{"formula": "RbCaBr3", "sg": "Pnma, no. 62", "case": "negative charge carriers (e⁻)", "xc": "r²SCAN with spin–orbit coupling", "thermoelectric power at 300 K and a carrier density of 1e+18 cm⁻³ [μV K⁻¹]": -360, "thermoelectric power at 300 K and a carrier density of 1e+19 cm⁻³ [μV K⁻¹]": -173, "thermoelectric power at 300 K and a carrier density of 1e+20 cm⁻³ [μV K⁻¹]": -69, "thermoelectric power at 300 K and a carrier density of 1e+21 cm⁻³ [μV K⁻¹]": -68}
{"formula": "Bi2TeS2", "sg": "R3m", "case": "electrons", "xc": "HSE06 with spin–orbit coupling", "thermoelectric power at 300 K and a carrier density of 1e+18 cm⁻³ [μV K⁻¹]": -283, "thermoelectric power at 300 K and a carrier density of 1e+19 cm⁻³ [μV K⁻¹]": -117, "thermoelectric power at 300 K and a carrier density of 1e+20 cm⁻³ [μV K⁻¹]": -48}
{"formula": "Li4NCl", "sg": "R-3m, no. 166", "case": "negative charge carriers (e⁻)", "xc": "r²SCAN with spin–orbit coupling", "thermoelectric power at 300 K and a carrier density of 1e+18 cm⁻³ [μV K⁻¹]": -486, "thermoelectric power at 300 K and a carrier density of 1e+19 cm⁻³ [μV K⁻¹]": -291, "thermoelectric power at 300 K and a carrier density of 1e+20 cm⁻³ [μV K⁻¹]": -118, "thermoelectric power at 300 K and a carrier density of 1e+21 cm⁻³ [μV K⁻¹]": -34}
{"formula": "Rb2(H3PO4)(SeO4)", "sg": "Pc", "case": "electrons", "xc": "r²SCAN with spin–orbit coupling", "thermoelectric power at 300 K and a carrier density of 1e+18 cm⁻³ [μV K⁻¹]": -442, "thermoelectric power at 300 K and a carrier density of 1e+19 cm⁻³ [μV K⁻¹]": -248, "thermoelectric power at 300 K and a carrier density of 1e+20 cm⁻³ [μV K⁻¹]": -90, "thermoelectric power at 300 K and a carrier density of 1e+21 cm⁻³ [μV K⁻¹]": -19}
{"formula": "orthorhombic-I ZrO2", "case": "negative charge carriers (e⁻)", "xc": "r²SCAN with spin–orbit coupling", "thermoelectric power at 300 K and a carrier density of 1e+18 cm⁻³ [μV K⁻¹]": -653, "thermoelectric power at 300 K and a carrier density of 1e+19 cm⁻³ [μV K⁻¹]": -455, "thermoelectric power at 300 K and a carrier density of 1e+20 cm⁻³ [μV K⁻¹]": -258, "thermoelectric power at 300 K and a carrier density of 1e+21 cm⁻³ [μV K⁻¹]": -91}
{"formula": "AgBiZnO4", "sg": "Imma", "case": "holes", "xc": "r²SCAN with spin–orbit coupling", "remark": "The undoped crystal's own electrons and holes change the coefficient by 10 μV/K or more up to 10²¹ per cm³ at 300 K, up to 10²¹ at 600 K and up to 10²¹ at 900 K, and the second set's often at heavier doping and lower temperature too. Those values, of which some even have their sign reversed, hang on the overlap, and on giving electrons and holes the same relaxation time. r2SCAN can close a real gap. HSE06 gives these bands a gap of 0.37 eV; The holes are so heavy that they may hop rather than move in bands, which the calculation assumes", "thermoelectric power at 300 K and a carrier density of 1e+18 cm⁻³ [μV K⁻¹]": -32, "thermoelectric power at 300 K and a carrier density of 1e+19 cm⁻³ [μV K⁻¹]": -30, "thermoelectric power at 300 K and a carrier density of 1e+20 cm⁻³ [μV K⁻¹]": -11, "thermoelectric power at 300 K and a carrier density of 1e+21 cm⁻³ [μV K⁻¹]": 83}
{"formula": "β-BiB3O6", "case": "mobile holes (h⁺)", "xc": "HSE06 with spin–orbit coupling", "thermoelectric power at 300 K and a carrier density of 1e+18 cm⁻³ [μV K⁻¹]": 612, "thermoelectric power at 300 K and a carrier density of 1e+19 cm⁻³ [μV K⁻¹]": 414, "thermoelectric power at 300 K and a carrier density of 1e+20 cm⁻³ [μV K⁻¹]": 216, "thermoelectric power at 300 K and a carrier density of 1e+21 cm⁻³ [μV K⁻¹]": 50}
{"formula": "BaCuN", "sg": "C2/c", "case": "electrons", "xc": "r²SCAN with spin–orbit coupling", "remark": "The undoped crystal's own electrons and holes change the coefficient by 10 μV/K or more up to 10¹⁹ per cm³ at 300 K, up to 10²⁰ at 600 K and up to 10²⁰ at 900 K, and the second set's often at heavier doping and lower temperature too. Those values hang on the gap, and on giving electrons and holes the same relaxation time. r2SCAN can close a real gap. HSE06 gives these bands a gap of 0.55 eV", "thermoelectric power at 300 K and a carrier density of 1e+18 cm⁻³ [μV K⁻¹]": -46, "thermoelectric power at 300 K and a carrier density of 1e+19 cm⁻³ [μV K⁻¹]": -68, "thermoelectric power at 300 K and a carrier density of 1e+20 cm⁻³ [μV K⁻¹]": -49}
{"formula": "CaB2S4", "sg": "Cccm, no. 66", "case": "negative charge carriers (e⁻)", "xc": "r²SCAN with spin–orbit coupling", "thermoelectric power at 300 K and a carrier density of 1e+18 cm⁻³ [μV K⁻¹]": -427, "thermoelectric power at 300 K and a carrier density of 1e+19 cm⁻³ [μV K⁻¹]": -234, "thermoelectric power at 300 K and a carrier density of 1e+20 cm⁻³ [μV K⁻¹]": -79}
{"formula": "AgGaGeSe4", "sg": "I-4, no. 82", "case": "negative charge carriers (e⁻)", "xc": "HSE06 with spin–orbit coupling", "thermoelectric power at 300 K and a carrier density of 1e+18 cm⁻³ [μV K⁻¹]": -283, "thermoelectric power at 300 K and a carrier density of 1e+19 cm⁻³ [μV K⁻¹]": -114, "thermoelectric power at 300 K and a carrier density of 1e+20 cm⁻³ [μV K⁻¹]": -39}
{"formula": "TmNiSb", "sg": "F-43m", "case": "electrons", "xc": "r²SCAN with spin–orbit coupling", "remark": "The undoped crystal's own electrons and holes change the coefficient by 10 μV/K or more up to 10¹⁹ per cm³ at 600 K and up to 10²⁰ at 900 K, and the second set's often at heavier doping and lower temperature too. Those values, of which some even have their sign reversed, hang on the gap, and on giving electrons and holes the same relaxation time. In the DFT code and without spin-orbit coupling, HSE06 gives these bands a gap of 0.41 eV", "thermoelectric power at 300 K and a carrier density of 1e+18 cm⁻³ [μV K⁻¹]": -604, "thermoelectric power at 300 K and a carrier density of 1e+19 cm⁻³ [μV K⁻¹]": -411, "thermoelectric power at 300 K and a carrier density of 1e+20 cm⁻³ [μV K⁻¹]": -217, "thermoelectric power at 300 K and a carrier density of 1e+21 cm⁻³ [μV K⁻¹]": -60}
{"formula": "CaCd2P2", "sg": "P-3m1, no. 164", "case": "negative charge carriers (e⁻)", "xc": "r²SCAN with spin–orbit coupling", "thermoelectric power at 300 K and a carrier density of 1e+18 cm⁻³ [μV K⁻¹]": -303, "thermoelectric power at 300 K and a carrier density of 1e+19 cm⁻³ [μV K⁻¹]": -162, "thermoelectric power at 300 K and a carrier density of 1e+20 cm⁻³ [μV K⁻¹]": -100, "thermoelectric power at 300 K and a carrier density of 1e+21 cm⁻³ [μV K⁻¹]": -47}
{"formula": "BaV2O6", "sg": "C222, no. 21", "case": "mobile holes (h⁺)", "xc": "HSE06 with spin–orbit coupling", "thermoelectric power at 300 K and a carrier density of 1e+18 cm⁻³ [μV K⁻¹]": 662, "thermoelectric power at 300 K and a carrier density of 1e+19 cm⁻³ [μV K⁻¹]": 463, "thermoelectric power at 300 K and a carrier density of 1e+20 cm⁻³ [μV K⁻¹]": 266, "thermoelectric power at 300 K and a carrier density of 1e+21 cm⁻³ [μV K⁻¹]": 80}
{"formula": "Ba2SiS4", "sg": "P21/m", "case": "electrons", "xc": "HSE06 with spin–orbit coupling", "thermoelectric power at 300 K and a carrier density of 1e+18 cm⁻³ [μV K⁻¹]": -551, "thermoelectric power at 300 K and a carrier density of 1e+19 cm⁻³ [μV K⁻¹]": -354, "thermoelectric power at 300 K and a carrier density of 1e+20 cm⁻³ [μV K⁻¹]": -173, "thermoelectric power at 300 K and a carrier density of 1e+21 cm⁻³ [μV K⁻¹]": -55}
{"formula": "Ga4As3N", "sg": "P-43m, no. 215", "case": "mobile holes (h⁺)", "xc": "r²SCAN with spin–orbit coupling", "remark": "The undoped crystal's own electrons and holes change the coefficient by 10 μV/K or more up to 10²¹ per cm³ at 300 K, up to 10²¹ at 600 K and up to 10²¹ at 900 K, and the second set's often at heavier doping and lower temperature too. Those values hang on the overlap, and on giving electrons and holes the same relaxation time. r2SCAN can close a real gap. HSE06 gives these bands no gap", "thermoelectric power at 300 K and a carrier density of 1e+18 cm⁻³ [μV K⁻¹]": 11, "thermoelectric power at 300 K and a carrier density of 1e+19 cm⁻³ [μV K⁻¹]": 13, "thermoelectric power at 300 K and a carrier density of 1e+20 cm⁻³ [μV K⁻¹]": 24, "thermoelectric power at 300 K and a carrier density of 1e+21 cm⁻³ [μV K⁻¹]": 56}
{"formula": "shandite-type Pd3Pb2S2", "case": "negative charge carriers (e⁻)", "xc": "r²SCAN with spin–orbit coupling", "remark": "The undoped crystal's own electrons and holes change the coefficient by 10 μV/K or more up to 10²⁰ per cm³ at 300 K, up to 10²¹ at 600 K and up to 10²¹ at 900 K, and the second set's often at heavier doping and lower temperature too. Those values hang on the overlap, and on giving electrons and holes the same relaxation time. r2SCAN can close a real gap", "thermoelectric power at 300 K and a carrier density of 1e+18 cm⁻³ [μV K⁻¹]": -19, "thermoelectric power at 300 K and a carrier density of 1e+19 cm⁻³ [μV K⁻¹]": -20, "thermoelectric power at 300 K and a carrier density of 1e+20 cm⁻³ [μV K⁻¹]": -24, "thermoelectric power at 300 K and a carrier density of 1e+21 cm⁻³ [μV K⁻¹]": -42}